Computed values

Within HSE06 + spin-orbit coupling, electrons in LaSeF (space group P63/mmc) is found to have a S at carrier concentration 1e+18 cm⁻³ and T = 300 K of -364 uV/K, a S at carrier concentration 1e+19 cm⁻³ and T = 300 K of -177 uV/K and a S at carrier concentration 1e+20 cm⁻³ and T = 300 K of -53 uV/K.
Electrons in Cs2Pt3Se4 (space group Fmmm) was studied in r2SCAN + spin-orbit coupling, where its S at carrier concentration 1e+18 cm⁻³ and T = 300 K equals -639 uV/K, its S at carrier concentration 1e+19 cm⁻³ and T = 300 K equals -442 uV/K, its S at carrier concentration 1e+20 cm⁻³ and T = 300 K equals -252 uV/K and its S at carrier concentration 1e+21 cm⁻³ and T = 300 K equals -88 uV/K.